First-principles data

| Crystal | Symmetry | Case | Theory | Result |
|---|---|---|---|---|
| BaCu2Mg2 | I4/mmm | on the lattice of CaMg2Cu2 | MS1 | density of electronic states g(E) within roughly 0.2 eV on either side of the Fermi level 0.504 states/eV per atom |
| Au2In2La | I4/mmm | - | HSE12 | calculated energy band gap 0.0 eV |